Formula  Symmetry  Method  K_0 [GPa]
Ti3CrN  Pm-3m  DFT-r2SCAN  160
Mn3Ir4Ga  P-6m2, no. 187  DFT-r2SCAN  216
TiWO4  P2_1/c, no. 14  DFT-r2SCAN  254
Y2MnCo2Si5  C2/c, no. 15  DFT-r2SCAN  138
Fe11O16  P2/m, no. 10  r2SCAN+U  151
CuMoF5  P-1, no. 2  r2SCAN+U  44
Zr4V3CrAs4  P4/mmm, no. 123  DFT-r2SCAN  140
Sr8Ni4O15  C2/m  DFT-r2SCAN  122
LaAl4  I4/mmm  DFT-r2SCAN  73
Li8AsCl5  P-6m2  r2SCAN+rVV10  30
Pd15P2  R-3  DFT-r2SCAN  162
Mn4FeGe  Cmmm, no. 65  DFT-r2SCAN  105
LiMn3Te4  Pm-3m, no. 221  DFT-r2SCAN  53
Ba2Mn2Fe7GaO16  P2, no. 3  r2SCAN+U  116
Cr4TcMn5H10  P4/mmm  DFT-r2SCAN  154
Sc2TaNiOs4B2  P4/mbm, no. 127  DFT-r2SCAN  253